{"formula": "bare Ge(100) in the p(2×2) buckled-dimer reconstruction", "case": "P atom (in Cl2P; bonded to 2 Cl, and to Ge of the surface) of reacted PCl3 (split into Cl2P (on Ge) and Cl (on Ge)), surface coverage 0.78 nm⁻²", "xc": "r2SCAN ΔSCF on r2SCAN+rVV10 geometries", "remark": "its lab check passed, but had no case like this; other products may be lower; less sure, as electrons probably drifted into a level that the hole pulls down", "P 2p3/2 BE (vs. E_vac of the adsorbate-free surface, one-point calibration to experiment) [eV]": 136.09}
{"formula": "aminated monoclinic HfO2(001), with 3.8 bridging NH2 and 3.8 bridging OH per nm²", "case": "P atom (bonded to 3 H, and to Hf of the surface) of intact adsorbed PH3, coverage 0.95 per nm²", "xc": "PBEsol ΔSCF on r2SCAN+rVV10 geometries", "remark": "its lab check passed, but had no case like this; the surface is metastable, as it has a lower form", "P 2p3/2 BE (vs. E_vac of the adsorbate-free surface, one-point calibration to experiment) [eV]": 136.00}
{"formula": "SiO₂ on (001)-oriented Ge", "case": "added P atom (bonded to 1 O at 1.61 Å and 2 Ge at 2.39 to 2.40 Å; 0.6 Å into the Ge from the interface) at a Ge dangling bond (backed by two Ge and one O) with P in place of the Ge (charge 0; 0.6 Å into the Ge from the interface) in a stack", "xc": "PBEsol ΔSCF on HSE06 geometries", "remark": "atoms' shifts narrowly missed their lab check; one small model of the interface", "P 2p3/2 BE (vs. Ge VBM, calibrated to one measured peak) [eV]": 130.30}
{"formula": "bare W(110)", "case": "P atom (bonded to 4 W of the surface) of reacted PCl3 (split into P (on W) and 3 × Cl (on W)), coverage 0.88 per nm²", "xc": "r2SCAN ΔSCF on r2SCAN+rVV10 geometries", "remark": "its lab check passed, but had no case like this; other products may be lower", "P 2p3/2 core-level binding energy (CLBE, Fermi-level reference, aligned to one measured peak) [eV]": 128.14}